Computed values

Compound; System; Theory; Remark; Rh 3d5/2 BE (vs. E_F, one-point calibration to experiment) [eV]; Rh 3d5/2 relative binding energy (substrate line set to zero) [eV]
bare Rh(111) slab; "surface Rh atom (bonded to 9 Rh, and to Mo of the adsorbate; level with the adsorbate-free surface's top heavy atom) beside the adsorbed product of the step MoOCl4 → MoOCl3* + Cl*, coverage 1.01 per nm²"; PBEsol ΔSCF on r2SCAN+rVV10 geometries; "its lab check passed, but had no case like this; the product may have lower forms"; 307.23; 0.01